{"compound": "MoPd3", "space_group": "I4/mmm", "method": "HSE06", "bulk modulus B_0 [GPa]": 235}